Cu2Sn2AsBiSb2 (C2) was studied in HSE12s, where its average volume per atom equals 28.1 Å³ per atom.